Computed values

Crystal, System, Theory, Remark, Result
bare p(2x2) Ge(100) slab with buckled Ge–Ge dimers, "band of the symmetric C-H stretch of CH3 bonded to N (5 modes per cell) at the reacting site after the step Hf(NMe2)4 → Hf(NMe2)3* + NMe2*, 1.3 nm² per periodic cell", r²SCAN+rVV10, not checked against measurements; the product may have lower forms, "infrared intensity (per cell, field normal to the surface) 130 km/mol"
elementary step BH3* → BH2* + H* on N(CH3)2-covered Mo(110) with 4.5 preadsorbed N(CH3)2 per nm², slab cell with a surface area of 1.12 nm², optB88-vdW//rev-vdW-DF2, "not checked against measurements; the layer rearranges into a higher form than its reference, and a lower one may exist", reaction energy (each species adsorbed separately) -0.14 eV